Calculated properties

In(NMe2)3 adsorbed on bare Cu(111), undissociated, 0.67 molecules/nm² by rev-vdW-DF2 -> shortest bond length between an In atom of the adsorbate and an Cu atom of the surface 2.47 angstrom